First-principles data

transition-state theory on r²SCAN+rVV10 predicts that the reaction Hf(NMe2)4 → C8H23HfN4* + H* (by C-H scission; Hf(NMe2)4 = tetrakis(dimethylamido)hafnium) at a full inhibitor layer of CF3C2H4SH (bound by CF3C2H4SH → C3H4SF3* + ½ H2; 5.7 per nm²) on Ru (0001), bare (1.57 nm² cell, gas at 10 Pa) (remark: not checked against measurements; a surface atom is drawn up, over an unknown barrier; from a constrained structure, not a true saddle; with estimated vibrations) has an Arrhenius activation energy of the reaction from the adsorbed state at 250 °C of 5.06 eV, a log10 of the prefactor of the reaction from the adsorbed state in s⁻¹ at 250 °C of 8.6, a base-10 logarithm of the unimolecular rate constant from the adsorbed state in s⁻¹ at 250 °C of -40.1 and a log10 of the reactive sticking coefficient at 250 °C of -55.2.